Simulation summary

With r²SCAN, we obtain for hexagonal AgLuGe (P-62m) a magnetic moment of 0.00 Bohr magnetons per atom.
With r²SCAN, we obtain for NiS2 (Pnnm) a magnetic moment of 0.00 Bohr magnetons per atom.
With r²SCAN, we obtain for tetragonal Zn4Cu5Ni2 (I4/mmm) a magnetic moment of 0.00 Bohr magnetons per atom.
Calculations on KMnO4 (Pnma) with r2SCAN+U yield a magnetic moment of 0.00 Bohr magnetons per atom.